Calculated properties

crystal  symmetry  system  functional  result  experiment
CrNi6In  P4/mmm  -  Meep, on r2SCAN  polarization extinction ratio (PER) of the wire grid at 248 nm 21.7 dB; transmittance of the wire-grid polariser at a wavelength of 248 nm 43 %  -
RhSnTe (100) surface  P21/c, #14  -  r2SCAN+rVV10  ionization potential 5.0 eV  -
Si2TeS  Pm, #6  -  r2SCAN+rVV10  cell volume per atom 23 A^3/atom  -
SrNiRh  Imma, #74  -  r²SCAN  cell volume per atom 18 A^3/atom  -
Rh2ZrSi  Pnma, #62  -  r2SCAN, from the optical spectrum  free-carrier plasma energy 2.28 eV  -
SrLuCuSe3 (130) surface  Cmcm, #63  -  r²SCAN  ionization potential 4.3 eV  -
zircon (ZrSiO4)  -  temperature: 300  r²SCAN  c-axis lattice thermal conductivity at 300 K from the Boltzmann transport equation with r2SCAN 24.15 W/(m K); lattice thermal conductivity enhancement on isotopic purification at 300 K (r2SCAN) 1.95 %  thermal conductivity 4.05 W/(m K) (zircon, single crystal, along c, 311 K, natural mineral, high vacuum apparatus)
Pd6Ag2S  Fm-3m, #225  -  r²SCAN  cell volume per atom 16 A^3/atom  -